First-principles data

YCrO₄(110) surface (space group I4₁/amd, tetragonal), 10.0 Å thick; DFT (r2SCAN); net magnetic moment μ: 0.17 μB per atom